Simulation summary

diamond-cubic germanium [Fd-3m, No. 227], substitutional Sn dopant complexed with a H interstitial defect (Sn(Ge)–H(i)), at the measured lattice, charge 0, spin 1/2, about C3v symmetry, nucleus: Ge with 3 Ge at 2.43 to 2.45 Å and 1 Sn at 2.60 Å, 2.6 Å from the atom with the most spin, mean of 3 alike by HSE (remark: this charge is never the stable one; sensitive to the k-mesh; rough, as it's sensitive to the k-mesh; the isotropic part lacks core polarization) → smallest-magnitude principal value of the ⁷³Ge hyperfine tensor -3.55 MHz, ⁷³Ge A-tensor principal component (second largest in magnitude) -3.98 MHz, ⁷³Ge principal hyperfine coupling constant (largest in magnitude) -8.25 MHz
α-quartz germanium dioxide [P3121, No. 152], Al substituting for Ge complexed with N substituting for O (Al(Ge)–N(O)), charge +1, spin 1/2, about C1 symmetry, nucleus: Ge with 3 O at 1.72 to 1.77 Å and 1 N at 1.92 Å, 1.92 Å from the atom with the most spin by HSE (remark: the isotropic part lacks core polarization) → smallest-magnitude principal value of the ⁷³Ge hyperfine tensor 9.11 MHz, ⁷³Ge A-tensor principal component (second largest in magnitude) 10.3 MHz, ⁷³Ge principal hyperfine coupling constant (largest in magnitude) 11.6 MHz
zinc-blende GeSi, Ga substituting for Si complexed with a Si-site vacancy (Ga(Si)–V(Si)), an ordered alloy, charge 0, spin 1/2, about C1 symmetry, nucleus: Ge with 3 Si at 2.42 to 2.51 Å, 3.71 Å from the atom with the most spin by HSE (remark: rough, as it's sensitive to the k-mesh; the isotropic part lacks core polarization) → smallest-magnitude principal value of the ⁷³Ge hyperfine tensor -21.8 MHz, ⁷³Ge A-tensor principal component (second largest in magnitude) -22.6 MHz, ⁷³Ge principal hyperfine coupling constant (largest in magnitude) -27.5 MHz